Simulation summary

Task: estimate the r2SCAN+rVV10 result for the reaction Si-H* + SiMe3(NMe2) → Si-NMe2* + SiHMe3 (ligand's swap with surface hydrogen) on Si(100)-(2×1), with one H on each dimer atom (1.18 nm² cell).
Answer: ΔZPE‡ (transition state minus adsorbed state) -0.03 eV, zero-point correction to ETS, with the separated reactants as the zero of energy -0.03 eV, change in the pre-reaction adsorption energy on including ZPE 0.00 eV and ZPE contribution to the overall reaction energy, with reactants and products both at infinite separation 0.02 eV